Calculated properties

The (100) surface plane of BiKP2S6 (P21, monoclinic) (outermost layer S, subsurface S) was studied in r2SCAN meta-GGA, where its surface energy σ equals 0.2 J m-2.

The (0 0 1) facet of AuSn (P2$_{1}$/m) (outermost layer Au, subsurface Sn) was studied in r2SCAN meta-GGA, where its surface energy σ equals 0.5 J m-2.

Within r2SCAN meta-GGA, the (110) surface of marcasite-type RuSb2 (Pnnm) (ending in Sb over Sb and 2 Ru) is found to have a surface energy σ of 1.3 J m-2.

Within r2SCAN meta-GGA, the (0001) surface plane of B2Ir3Sm (P6/mmm, hexagonal) (outermost layer half a layer of SmB2, subsurface 3 Ir) is found to have a surface energy σ of 2.2 J m-2.

The (0 1 1) facet of beta-ReCl$_{4}$ (outermost layer Cl, subsurface Cl, Cl and Cl) was studied in r2SCAN+rVV10, where its surface energy σ equals 0.1 J m-2.

The (10$\bar{1}$1) facet of La$_{3}$Ir$_{2}$ (R$\bar{3}$) (outermost layer Ir, subsurface La and La) was studied in r2SCAN meta-GGA, where its surface energy σ equals 0.8 J m-2.

Within r2SCAN meta-GGA, the (1 1 0) facet of Li$_{7}$Sn$_{2}$ (Cmmm) (outermost layer a half layer of Li, subsurface 2 Li) is found to have a surface energy σ of 0.6 J m-2.

The (0 0 1) facet of CrP$_{3}$O$_{9}$ (P2$_{1}$/c) (outermost layer O (out of 3 O), subsurface CrO (out of CrO$_{3}$), O, O, P, P, a half layer of O, O, O (out of CrO$_{2}$), 2 O (out of 3 O) and P) was studied in r2SCAN+U, where its surface energy σ equals 0.9 J m-2.

The (1 3 1) facet of HoNiSi$_{2}$ (Cmcm) (outermost layer Ni, subsurface Si) was studied in r2SCAN meta-GGA, where its surface energy σ equals 1.5 J m-2.

The (01-12) surface of BaMg2(PO4)2 (R-3) (ending in O over Mg, O and O) was studied in r2SCAN meta-GGA, where its surface energy σ equals 0.8 J m-2.

Within r2SCAN meta-GGA, the (0 0 1) facet of AgCuS (Pnma) (outermost layer S, subsurface Ag) is found to have a surface energy σ of 0.5 J m-2.

Within r2SCAN meta-GGA, the (1 0 1) facet of TaAgAu (P4/nmm) (outermost layer TaAg, subsurface 2 Au) is found to have a surface energy σ of 1.7 J m-2.

The (1 0 0) facet of B2 LaCd (outermost layer a half layer of Cd, subsurface La) was studied in r2SCAN meta-GGA, where its surface energy σ equals 1.0 J m-2.

The (1 1 0) facet of Sc$_{3}$InO (Pm$\bar{3}$m) (outermost layer a half layer of Sc, subsurface ScInO) was studied in r2SCAN meta-GGA, where its surface energy σ equals 1.4 J m-2.

Within r2SCAN meta-GGA, the (001) surface of ScPdSi (Pnma) (ending in Pd over Si) is found to have a surface energy σ of 1.9 J m-2.

The (0 0 1) facet of NaBr·2H$_{2}$O (P2$_{1}$/c) (outermost layer Na, subsurface H) was studied in r2SCAN+rVV10, where its surface energy σ equals 0.3 J m-2.

Within r2SCAN+rVV10, the (0 0 1) facet of chalcopyrite ZnSnAs$_{2}$ (I$\bar{4}$2d) (outermost layer a half layer of As, subsurface ZnSn) is found to have a surface energy σ of 0.9 J m-2.

The (1 0 0) facet of Ba$_{3}$Ga$_{4}$Si$_{2}$ (C2/m) (outermost layer a half layer of Ba, subsurface Ga and Si) was studied in r2SCAN meta-GGA, where its surface energy σ equals 0.8 J m-2.

The (2 0 1) facet of PtNb$_{8}$S$_{20}$ (C2/m) (outermost layer a half layer of S, subsurface 2 S and S) was studied in r2SCAN+rVV10, where its surface energy σ equals 0.2 J m-2.

Within r2SCAN meta-GGA, the (101) surface of Nb5Ge3 (I4/mcm) (ending in half a plane of Nb over Ge) is found to have a surface energy σ of 2.3 J m-2.

The (1 1 1) facet of RbSm$_{3}$F$_{10}$ (Fm$\bar{3}$m) (outermost layer 3 F, subsurface 3 F and RbSm$_{3}$) was studied in r2SCAN meta-GGA, where its surface energy σ equals 0.4 J m-2.

Within r2SCAN meta-GGA, the (1 0 0) facet of CrO$_{2}$ (Pnma) (outermost layer O, subsurface Cr) is found to have a surface energy σ of 0.9 J m-2.

Within r2SCAN meta-GGA, the (0001) surface of AgRuO3 (R-3) (ending in Ag over 3 O) is found to have a surface energy σ of 0.4 J m-2.

Within r2SCAN meta-GGA, the (1 0 $\bar{2}$) facet of CuGeO$_{3}$ (P2$_{1}$/c) (outermost layer O, subsurface CuGeO) is found to have a surface energy σ of 0.7 J m-2.

Within r2SCAN meta-GGA, the (1 1 0) facet of AgRh(SO$_{4}$)$_{2}$ (C2/m) (outermost layer a half layer of O, subsurface S, a half layer of O and 2 O) is found to have a surface energy σ of 0.8 J m-2.

Within r2SCAN+rVV10, the (1 0 $\bar{1}$) facet of ordered Sb$_{2}$Se$_{1.5}$S$_{1.5}$ (P2$_{1}$/m) (outermost layer Se, subsurface Se) is found to have a surface energy σ of 0.3 J m-2.

The (101) surface of La3Nb2N5Se2 (I4/mmm) (ending in half a plane of La over N) was studied in r2SCAN meta-GGA, where its surface energy σ equals 1.1 J m-2.

The (001) surface of orthorhombic LaInO3 (Pnma) (ending in 2 O over O) was studied in r2SCAN meta-GGA, where its surface energy σ equals 1.3 J m-2.

The (0 0 1) facet of Yb$_{2}$Zn$_{3}$Ge$_{3}$ (C2/m) (outermost layer Yb, subsurface Zn) was studied in r2SCAN meta-GGA, where its surface energy σ equals 1.0 J m-2.

Within r2SCAN meta-GGA, the (1 0 0) facet of Tl (Im$\bar{3}$m) (outermost layer a half layer of Tl, subsurface Tl) is found to have a surface energy σ of 0.4 J m-2. In experiments on Tl (phase not stated), the mean surface energy is 0.56 J/m² (553 K).

The (0 1 0) facet of Ca$_{2}$RuO$_{4}$ (Pbca) (outermost layer O, subsurface Ca) was studied in r2SCAN meta-GGA, where its surface energy σ equals 1.2 J m-2.

The (001) surface of ZrPtZn5 (P4/mmm) (ending in half a plane of Pt over 2 Zn) was studied in r2SCAN meta-GGA, where its surface energy σ equals 1.4 J m-2.